DFT results

According to PBE0-D3(BJ) on r²SCAN+rVV10 geometries, the reaction Si-CH3 + H2O → Si-OH + CH4 of one molecule with one Si-CH3 bond in porous organosilicate glass (SiCOH) with two methyl groups to three Si (modelled as Si27C18O45H54) (at one 1.84 Å bond picked as typical, with the attacked Si bonded to 3 O and 1 C, and the leaving C to 3 H and 1 Si at angles of 110°, 111° and 111° to the bond) (remark: barely checked against measurements; the glass is a bond-switching model; probably about 0.2 eV too low, to judge by coupled cluster on molecules) has a relative TS energy ΔE_TS (w.r.t. the gas-phase reactant and guest-free glass) of 1.95 eV and an E_act with respect to the molecule's most favorable state next to the bond of 2.38 eV. At the B3LYP-D4/C-PCM with no outer waters level, aqueous C3H6O3 (singlet, protonated at alcohol O and carboxyl O; ligand, in any protonation state: L-lactate) shows a d(O–H) of the most positively charged hydrogen of 0.983 Å and a ZPE correction of 247.4 kJ/mol. According to ωB97M-V/SMD//B3LYP-D4 with 12 explicit outer waters, the reaction [Fe(H2O)6]³⁺ + C4H5NO4²⁻ ⇌ [Fe(C4H5NO4)(H2O)3]⁺ + 3 H2O in aqueous solution (ligand, in any protonation state: L-aspartate) (remark: this method missed its lab check; the method's mean absolute error on like measurements is 1.8 log units) has a lg K for complex formation at 25 °C of 14.6 and a ΔG°_rxn(25 °C) of -83.3 kJ/mol. At the r2SCAN level, B-doped wurtzite GaN with B on 16.7% of cation sites ((0001)-oriented film at +3% biaxial strain, single Ga40B8N48 special quasirandom structure, lowest unconstrained polarization-switching path found for 48 formula units) (remark: not checked against measurements) shows an activation barrier for ferroelectric switching of 91.9 meV per formula unit.